Simulation summary

DD-r2SCAN predicts that Sb on N's site in wurtzite AlN (P63mc) (net spin 1 μB at charge +1 and 0 μB at charge 0) (remark: the carrier changes its orbital on the way; such barriers missed their lab check, and real ones can be far lower) has a Marcus barrier for hole capture in charge state 0 of 0.90 eV.
r2SCAN on r2SCAN+rVV10 geometries gives a surface O atom (bonded to H and Si, and to Si of the adsorbate; donating an H bond to O; level with the adsorbate-free surface's top heavy atom) beside intact adsorbed SiF2 on Si(100)-(2×1) with one OH and one H coadsorbed on each dimer in a non-alternating arrangement along the row (coverage 0.85 × 10¹⁴ cm⁻²) (remark: the surface is metastable, as it has a lower form; at best metastable, as a reacted form is lower) a ground-state Bader charge of O of -1.54 e and a Bader charge on O in the core-hole state, including the charge of the hole of -1.03 e.
r²SCAN predicts that interstitial W in MgAl2O4 spinel (Fd-3m) (remark: the guest may have taken a host atom's site) has a dNN(W–O) at q = +6 of 1.84 angstrom and a dNN(W–O) at q = +5 of 1.84 angstrom.
DD-RSH-CAM predicts that a Ge substitutional on P in GaAl₃P₄ (P4̄3m) (ordered alloy) has a dNN(Ge–Al) at q = +1 of 2.48 angstrom, a displacement of Ge from the lattice site in charge state +1 of 0.07 angstrom, a dNN(Ge–Ga) at q = 0 of 2.41 angstrom and a displacement of Ge from the lattice site in charge state 0 of 0.09 angstrom.
r2SCAN+rVV10 predicts that a shorted parallel-plate capacitor made of (0001)-oriented WZ Ga₀.₆₇Sc₀.₃₃N and (111)-oriented, vanadium-terminated VN electrodes (monodomain ordered-alloy slab of 8 cation planes, minority cations forming zigzag chains, NaCl-structure VN strained to be commensurate with the slab) (remark: not checked against measurements) has a lower principal misfit strain in the electrode fitted to the film (+ tensile, − compressive) of -1.2 % and a maximum in-plane principal strain applied to the electrode to match the film (positive for tension) of -1.2 %.
CCSD(T) with measured sublimation enthalpies and rev-vdW-DF2's formation energy of the solid predicts that the reaction 13 Al(CH3CH(CH2)CH3)3(g) + 9 Cu(P(CH3)3)(acac)(g) → Cu9Al4(s) + 9 Al(CH3CH(CH2)CH3)2(acac)(g) + 21 CH3C(CH2)CH3(g) + 9 P(CH3)3(g) + 21/2 H2(g) (acac: acetylacetonate) has a ΔH_rxn(298 K) of -8.58 eV.
r2SCAN ΔSCF on r2SCAN+rVV10 geometries predicts that a surface Si atom (bonded to Si and 2 Ge, and to N of the adsorbate; 1.9 Å below the adsorbate-free surface's top heavy atom) beside reacted Hf(NMe2)4 (turned into C8H24ClHfN4 (with Cl from the slab, on Si)) on Si₀.₅Ge₀.₅(100)-(2×1) slab whose dimer atoms each carry one Cl (coverage 0.82 × 10¹⁴ cm⁻²) (remark: its lab check passed, but had no case like this; one random arrangement of the alloy; other products may be lower; less sure, as electrons probably drifted into a level that the hole pulls down) has a Si 2p3/2 core-level binding energy (CLBE, from the surface's pre-adsorption vacuum level, aligned to one measured peak) of 106.01 eV, a ΔBE(Si 2p3/2) vs. the substrate peak of 0.70 eV and a final-state contribution to the Si 2p3/2 core-level shift relative to the substrate peak of 0.14 eV.
rev-vdW-DF2 predicts that the step Al(N,N'-dimethylacetamidinate)(CH₃)* → Al(CH₃)* + N,N'-dimethylacetamidinate* on Al-terminated Ni₂Al₃(101̄1) (Me-amd: N,N'-dimethylacetamidinate) has an Al–N distance in the transition state, breaking bond of 2.65 angstrom, a rigid-slab imaginary frequency at the first-order saddle point, given as a positive number of 100 cm⁻¹ and a ZPE difference between transition state and initial state of 0.01 eV.
r2SCAN+rVV10 predicts that the reaction PH3(g) → PH2* + H* (dissociative adsorption; PH2 goes to the Ga atom and H to the As atom) at two bonded surface atoms (bare Ga and bare As) on bare GaAs(110) with an in-plane strain of −1.5% (1.31 nm² surface cell) has a length of the newly formed P-Ga bond in the product of 2.33 angstrom and a length of the newly formed H-As bond in the product of 1.51 angstrom.
LAK on r2SCAN geometries gives an O atom (bonded to 1 Ga and 2 Zn; 3.12 Å from the defect) at two interstitial H from a split H2 (charge 0; as one H on metal and a hydroxyl; the metals nearest to either H are Zn at 1.6 Å, Ga at 2.5 Å, Zn at 2.5 Å, Ga at 3.2 Å and In at 3.7 Å) in amorphous InGaZnO4 of low density (4.75 g/cm³) (remark: such values missed their lab check; a learned potential made the glass) a ¹⁷O quadrupolar coupling constant C_Q of 3.54 MHz.
RPBE on rescaled r2SCAN geometries gives Br bound to the C vacancy in TaC (Fm3̄m) (remark: not checked against measurements; the small cell strains the interstitial, raising its energy) a log₁₀(N_vac/N_host) for a trapped Br fraction of 0.5 at T = 100 °C of -70.1, a log₁₀(N_vac/N_host) for a trapped Br fraction of 0.5 at T = 400 °C of -38.5 and a log₁₀(N_vac/N_host) for a trapped Br fraction of 0.5 at T = 800 °C of -23.9.
rev-vdW-DF2 predicts that an ordered monolayer of the phosphonic acid C10H6F17O3P (R-PO(OH)2 → RPO3H* + ½ H2, R = 1H,1H,2H,2H-perfluorodecyl) on bare Ti(0001) (3.37 molecules per nm², 1 per cell) (remark: this kind of calculation missed its lab check; r2SCAN+rVV10's magnetism here may be an artefact; a packing with broken molecules is lower, so the layer may not last; without spin, though the layer may be magnetic) has a molecular layer thickness, taken as the vertical distance from the uncoated surface's top atom to the layer's top atom, H not counted of 14.3 angstrom.
LAK on r2SCAN geometries predicts that an O atom (bonded to 4 In; 2.82 Å from the defect) at an O vacancy (charge +2; the missing O was bonded to 1 In and 3 Zn; nearest metals Zn at 2.2 Å, In at 2.2 Å, Zn at 2.3 Å, Zn at 2.3 Å and In at 2.8 Å) in a-InGaZnO (In:Ga:Zn = 5:1:3) (remark: such values missed their lab check; a learned potential made the glass; the sign means little, as η is near 1) has a ¹⁷O quadrupolar coupling constant C_Q of -2.17 MHz.
HISS gives the sulfur vacancy with added NH near the interface of amorphous SiO₂ on monolayer MoS₂ (at a depth of 1.5 Å in single-layer MoS₂ from interface 1) (remark: one site in one model; a nearby site is lower; a lower state of another sort isn't counted; includes a wider rearrangement of the stack; not checked against measurements) a binding energy (positive if bound) relative to a free NH radical (Fermi level at the CBM of monolayer MoS2) of 5.18 eV.
TASK on r2SCAN geometries gives InGaZnO₄:Mn (R3m, 11.1% substitution on the In site, [Mn] = 1.4×10²¹ cm⁻³) (non-SOC calculation, crystal with distinct Ga and Zn layers, ordered array of charge-neutral dopants, undoped lattice constants from r2SCAN) (remark: not checked against measurements) a total magnetic moment per dopant of 4 Bohr magnetons, a Mn local moment of 3.96 Bohr magnetons and a spin moment on the atoms adjacent to Mn of -0.16 Bohr magnetons.
HSE gives the Cl–F complex (Cl_O–Fᵢ) in m-ZrO₂ (charge -1, spin 1/2, on the O site with 3 Zr at a mean 2.09 Å, about C1 symmetry, nucleus: Zr with 7 O at 2.05 to 2.28 Å, 5.63 Å from the atom with the most spin) a spin density integrated over the atom's Voronoi cell of 0.003 electrons, a spin-up minus spin-down s occupation in the atom's PAW sphere of 0.001 electrons and an integrated d spin density inside the atomic PAW sphere of 0.002 electrons.